DFT results

low-density amorphous structure of InGaZnO₄ at 5.53 grams per cubic centimetre, hydroxyl's O at an O vacancy holding two H (charge +2); LAK on r2SCAN geometries (remark: such values missed their lab check; a learned potential made the glass; some sites include a lasting rearrangement of the glass); mean absolute nuclear quadrupole coupling constant C_Q of oxygen-17 across 8 sites 5.92 MHz; ¹⁷O NMR quadrupolar coupling magnitude abs(C_Q), lowest of 8 sites 4.34 MHz; largest absolute ¹⁷O quadrupole coupling constant C_Q among 8 sites 7.04 MHz; ¹⁷O C_Q magnitude std. dev. (1σ, 8 sites) 0.94 MHz